Calculated properties

## K2Ag2ZrSe4 (space group C222)
HSE results
computed energy band gap: 2.4 eV

## MgPuN2 (space group C2/m)
r²SCAN results
electron m* at 7° relative to the a axis: 8.8 m0
electron mass parallel to the b-axis: 11 m0
electron effective mass at 7° from c*: 27 m0

## Ra2Cu3O4Br2 (space group I4/mmm)
r²SCAN+U results
volume: 22 Å³ per atom

## C26H46O4 (space group P-1)
r²SCAN+rVV10 results
elastic stiffness constant C11: 32.4 GPa
elastic stiffness constant C12: 6.6 GPa
elastic stiffness constant C13: 21.6 GPa
elastic stiffness constant C22: 25.3 GPa
elastic stiffness constant C23: 5.5 GPa
elastic stiffness constant C33: 21.4 GPa

## TmFe2B2 (space group I4/mmm)
r²SCAN results
average Bader volume per Tm atom: 12.6 Å³
average Bader volume per Fe atom: 11.0 Å³
average Bader volume per B atom: 10.7 Å³

## Cs3Ce3PuSe8 (space group R-3m)
r²SCAN+rVV10 results
plasma frequency ωp: 0.17 eV
Fermi velocity vF (rms): 0.16 ×10⁵ m/s
ρλ: 308 ×10⁻¹⁶ Ω m²
ħω_p,min: 0.02 eV
ωp,max: 0.21 eV
best-axis ρλ: 208 ×10⁻¹⁶ Ω m²

## Zn2Se3O8 (space group C2/c)
r²SCAN results
remark: elastically unstable
elastic stiffness constant C44: 11.5 GPa
elastic stiffness constant C55: 31.4 GPa
elastic stiffness constant C66: 2.9 GPa
elastic stiffness constant C15: 2.0 GPa
elastic stiffness constant C25: 1.2 GPa
elastic stiffness constant C35: -1.2 GPa

## LiTlY2Cl8 (space group P2/m)
r²SCAN+rVV10 results
computed minimum vertical band gap in the presence of SOC: 3.64 eV

## Zr6C4Sb (space group Cmcm)
r²SCAN results
computed Eg (with SOC): 0.00 eV

## Li4NiMn3(PO4)4 (space group Pm)
r²SCAN+U results
total magnetic moment per atom: 0.1 Bohr magnetons per atom

## Sr2Ir3PdAs4 (space group P-4m2)
r²SCAN results
ρλ along the worst axis: 59.6 ×10⁻¹⁶ Ω m²

## WFe14Al (space group P4/mmm)
r²SCAN results
electronic DOS at the Fermi energy: 0.51 per eV per atom

## Ca3Co2O7 (space group Cc)
r²SCAN+U results
elastic shear modulus: 63.5 GPa
Young's modulus of elasticity: 165 GPa
Poisson ratio: 0.30
density: 4.35 g/cm^3
incompressibility K: 131 GPa
universal elastic anisotropy index: 0.63

## CrTa2O6 (space group C2/m)
HSE results
largest sphere-integrated Cr moment magnitude: 3.15 μB

## ordered Hf0.5Zr0.5Al (space group P4/mmm)
r²SCAN results
plasma frequency ωp: 5.06 eV
Fermi velocity vF (rms): 5.33 ×10⁵ m/s
ρλ: 10.6 ×10⁻¹⁶ Ω m²
ħω_p,min: 4.82 eV
ωp,max: 5.18 eV
best-axis ρλ: 10.0 ×10⁻¹⁶ Ω m²

## La6N3S4Cl (space group Pnma)
r²SCAN + spin-orbit coupling results
electronic band gap at the r2SCAN+SOC level: 1.47 eV

## Zr3NiRh2Zn3 (space group P-62m)
r²SCAN results
Vzz(Zr): 3.00 ×10²¹ V/m²
zirconium electric field gradient (EFG) asymmetry parameter: 0.38
magnitude of CQ(Zr): 12.8 MHz
highest-frequency Zr NQR line: 3.73 MHz
Vzz(Ni): 0.78 ×10²¹ V/m²
nickel electric field gradient (EFG) asymmetry parameter: 0.00

## CsCeHgTe3 (space group Cmcm)
r²SCAN+rVV10 results
NN Hg–Te separation: 2.80 Å
NN Ce–Te separation: 3.20 Å
NN Cs–Te separation: 3.81 Å

## Rb4PbGe3Br12 (space group Im-3m)
r²SCAN+rVV10 results
number of electrons in occupied 4p states per Rb atom: 6.0
occupied Rb 4p band centre relative to the VBM: -11.78 eV
number of electrons in occupied 6s states per Pb atom: 1.9
occupied Pb 6s band centre relative to the VBM: -8.01 eV
number of electrons in occupied 6p states per Pb atom: 1.5
number of electrons in occupied 4s states per Ge atom: 1.9

## KLiBe2As2 (space group P-3m1)
r²SCAN results
energy above the convex hull: 25 meV atom⁻¹
crystal binding energy relative to isolated atoms: 3.17 eV/atom
density: 3.14 g/cm^3

## CaMn2SbO4 (space group C2/c)
r²SCAN+U results
Fermi-level DOS projected onto Ca 3d orbitals (per eV per Ca atom): 0.010
Fermi-level DOS projected onto Mn 3d orbitals (per eV per Mn atom): 0.015
Fermi-level DOS projected onto Sb 5s orbitals (per eV per Sb atom): 0.047
Fermi-level DOS projected onto Sb 5p orbitals (per eV per Sb atom): 0.23
Fermi-level DOS projected onto O 2p orbitals (per eV per O atom): 0.026

## ZnAlSbTe (space group R3m)
r²SCAN+rVV10 shifted to the HSE06 gap results
n(E ⊥ c) at 589 nm: 3.29
refractive index along the c axis at 589 nm: 3.36

## Ba2CoCuN (space group P4/mmm)
r²SCAN results
optical dielectric constant (real part, 633 nm): 6.0
ε2 at 633 nm: 12

## K3Ba2WO6 (space group P-1)
r²SCAN+U results
μ_W: 0.44 μB